DFT results

We ran r²SCAN on Ca3Pt2Ag (P4/mmm) and found that its bulk modulus K is 62 GPa.
When La3Ti2O4N3 (I-4m2) is calculated with r²SCAN, the ratio of bulk modulus to shear modulus is 1.92, the compressional wave velocity is 6.98 km s⁻¹, the S-wave velocity VS is 3.87 km s⁻¹, the average acoustic velocity is 4.31 km s⁻¹, the Debye temperature θD is 542 K and the minimum lattice contribution to the thermal conductivity is 1.5 W/m·K.
When C10H12CuN4O4 (P21/c) is calculated with r2SCAN+rVV10, the elastic constant C11 is 21.4 GPa, the elastic constant C12 is 15.6 GPa, the elastic constant C13 is 11.8 GPa, the elastic constant C22 is 24.6 GPa, the elastic constant C23 is 0.7 GPa and the elastic constant C33 is 74.3 GPa.
We ran r2SCAN+rVV10 on BaAg₂Cs₃Br₉ (P-3m1) and found that its spectral extent of optical hyperbolicity is 0.00 eV and its mean imaginary part of the interband dielectric function from 800 to 2500 nm is 6.1.
We ran r2SCAN+rVV10 on C₆H₄Cl₂N₂Ni (Pnma) and found that its minimum C–H interatomic distance is 1.08 Å, its minimum C–N interatomic distance is 1.16 Å, its nearest-neighbour spacing d(C–C) is 1.38 Å, its minimum Ni–N interatomic distance is 2.03 Å and its minimum Ni–Cl interatomic distance is 2.36 Å.
We ran r2SCAN+rVV10 on CaSrBa₂Se₄ (P2/m) and found that its bulk modulus K is 45 GPa.
We ran r²SCAN on Ga₂InNi (Cmcm) and found that its cell volume per atom is 16.3 Å³ per atom.
We ran r²SCAN on Mg4Rh5Ga (P4/mmm) and found that its spectral extent of optical hyperbolicity is 0.00 eV and its mean imaginary part of the interband dielectric function from 800 to 2500 nm is 19.
When AuPd₂Mg₂Sc₅ (P4/mbm) is calculated with r²SCAN, the electric field gradient Vzz at Mg is -0.50 ×10²¹ V/m², the asymmetry parameter η of the Mg EFG tensor is 0.69, the unsigned quadrupole coupling constant (QCC) of Mg is 2.40 MHz, the highest pure quadrupole resonance frequency of magnesium is 0.669 MHz, the electric field gradient Vzz at Pd is 10.1 ×10²¹ V/m² and the asymmetry parameter η of the Pd EFG tensor is 0.76.
We ran r²SCAN on Ga₃CuPt₂ (R-3c) and found that its reflectance at 450 nm is 48 %, its reflectance at 550 nm is 60 %, its reflectance at 633 nm is 66 % and its reflectance at 650 nm is 66 %.
When CaSe2O5 (Pbca) is calculated with r²SCAN, the bulk modulus K is 34 GPa.
When Ca3Pt3Al8 (C2/m) is calculated with r²SCAN, the bulk modulus K is 94 GPa.
We ran r2SCAN+rVV10 shifted to the HSE06 gap on Rb₆Br₂Cl₃F (C2/m) and found that its zero-frequency electronic refractive index is 1.56, its ε_inf is 2.42, its n(589 nm) is 1.57, its optical anisotropy Δn in the long-wavelength limit is 0.004, its birefringence at a wavelength of 589 nm is 0.005 and its constringence is 47.
We ran r²SCAN on Co₂La (R3m) and found that its E_f is 0.07 eV per atom.
We ran r2SCAN+rVV10 on C₁₀H₁₆I₂N₂O₂ (P2₁/c) and found that its unsigned quadrupole coupling constant (QCC) of N is 1.36 MHz, its highest pure quadrupole resonance frequency of nitrogen is 1.14 MHz, its electric field gradient Vzz at I is 5.52 ×10²¹ V/m², its asymmetry parameter η of the I EFG tensor is 0.93, its unsigned quadrupole coupling constant (QCC) of I is 91.8 MHz and its highest pure quadrupole resonance frequency of iodine is 24.5 MHz.
We ran r²SCAN on Cs₂AsOF₅ (I4mm) and found that its energy spacing of the two uppermost valence bands is 0.00 eV.
When C₁₂H₈N₂O₉P₂VZn₂ (P-1) is calculated with r2SCAN+rVV10, the vanadium site moment is 0.68 μ_B.
We ran r²SCAN on Ru₂La₃Si₄ (C2/m) and found that its DOS(EF) is 0.59 per eV per atom.
When AlAu₆Mn₂ (P4₂/mnm) is calculated with r²SCAN, the mean Bader basin volume V_Bader of Mn is 10.8 Å³, the mean Bader basin volume V_Bader of Au is 20.4 Å³ and the mean Bader basin volume V_Bader of Al is 6.0 Å³.
We ran r²SCAN on Y2ScAgN (P4/mmm) and found that its mean Bader basin volume V_Bader of Y is 16.8 Å³, its mean Bader basin volume V_Bader of Sc is 13.5 Å³, its mean Bader basin volume V_Bader of Ag is 39.3 Å³ and its mean Bader basin volume V_Bader of N is 15.5 Å³.
When PuNiCdO₆ (C2/c) is calculated with r2SCAN+U, the hull distance is 146 meV per atom and the density is 7.52 g/cc.
When ZnKBP₂O₈ (C2/c) is calculated with r²SCAN, the electric field gradient Vzz at Zn is 2.58 ×10²¹ V/m², the asymmetry parameter η of the Zn EFG tensor is 0.45, the unsigned quadrupole coupling constant (QCC) of Zn is 7.61 MHz, the highest pure quadrupole resonance frequency of zinc is 2.20 MHz, the electric field gradient Vzz at B is 0.132 ×10²¹ V/m² and the asymmetry parameter η of the B EFG tensor is 0.36.
We ran r²SCAN on Re₄Sr₁₁O₂₄ (I4₁/a) and found that its magnetization is 0.042 T.
When NbSi (Cmcm) is calculated with r²SCAN, the real dielectric function ε1(633 nm) is 5.6 and the imaginary part of the dielectric function at 633 nm is 20.